First-principles data

B5N2P2Sb in R3m; HSE06 hybrid DFT (remark: doubtful); near-Fermi-level density of states (DOS, window half-width ≈ 0.2 eV): 0.117 states/eV per atom
Sc2ZnSb4 in P-4m2, +1.6% biaxial strain in the (001) plane, other dimensions held; r2SCAN meta-GGA; average in-plane normal stress (+ tensile, − compressive): 2.644 GPa
TiWTe4 in Cm; r2SCAN+rVV10; near-Fermi-level density of states (DOS, window half-width ≈ 0.2 eV): 0.607 states/eV per atom
InGa5P2Sb4 in P3m1, at 3 GPa; r2SCAN meta-GGA; lattice parameter a: 4.142 Å; cell length c: 20.71 Å; volumetric mass density: 5.463 g/cm^3; mean NN distance: 2.504 Å; minimum first-shell coordination distance d_min of In: 2.698 Å; longest In–X distance (X = first-shell neighbor): 2.758 Å
C2H4N2O2 in P21/c, at 1.5 GPa; LAK; directionally averaged hole effective mass (harmonic mean): 2.421 m0
RhCoAs2 in P21/m; HSE06 hybrid DFT; formation energy from the elements: -0.39 eV atom⁻¹
CoFe7 in I4/mmm; r2SCAN meta-GGA; average volume per atom: 11.6 Å^3/atom
Hf2Ti2Mn3Ir in Pmmm, -0.8% biaxial strain in the (100) plane; r2SCAN meta-GGA (remark: doubtful); calculated bandgap energy: 0.00 eV